Within r2SCAN, Ta2MoRu3Si3 (space group Amm2) (on the lattice of Zr2MoRu3Si3) (remark: doubtful: the average over energy may be far from the value at the Fermi level itself, and can even change the other way) is found to have a DOS within ~0.2 eV of E_F of 0.655 states/eV per atom.

VCo2NiSi2 (space group P21/m) (+1% uniaxial strain along [001]) was studied in LAK, where its DOS within ~0.4 eV of E_F equals 0.749 states/eV per atom.